{"compound": "alpha-quartz SiO2", "space_group": "P3221", "system": "Ir on Si's site, net spin 1 μB at charge +2 and 0 μB at charge +1", "method": "HSE06", "mass-weighted displacement ΔQ between the charge states (+2/+1) [amu^½ Å]": 3.72, "largest displacement of an atom between the charge states (+2/+1) [Å]": 0.32}
{"compound": "InGaZnO4 (indium gallium zinc oxide)", "space_group": "P2/m", "system": "nearest-neighbor O_i–H_i pair, ordered cation arrangement, net magnetization 0 μB (q = +1), 1 μB (q = 0), local-minimum rather than ground-state structure for q = +1", "method": "HSE06", "remark": "one charge is never the lowest (negative U)", "mass-weighted displacement ΔQ between the charge states (+1/0) [amu^½ Å]": 9.80, "largest displacement of an atom between the charge states (+1/0) [Å]": 1.34}
{"compound": "4H-carborundum", "space_group": "P63mc", "system": "nearest-neighbor V_Si–F_C pair, Si on h and C on k, m = 1 μB at charge -2, m = 0 μB at charge -3, q = -3 in a metastable configuration", "method": "HSE06", "mass-weighted displacement ΔQ between the charge states (-2/-3) [amu^½ Å]": 0.92, "largest displacement of an atom between the charge states (-2/-3) [Å]": 0.09}
{"compound": "β-Si3N4", "space_group": "P63/m", "system": "Au on Si's site, net spin 0 μB at charge -1 and 1 μB at charge -2, in a metastable form at charge -1", "method": "DD-r²SCAN", "remark": "a lower electronic state was found", "mass-weighted displacement ΔQ between the charge states (-1/-2) [amu^½ Å]": 3.26, "largest displacement of an atom between the charge states (-1/-2) [Å]": 0.21}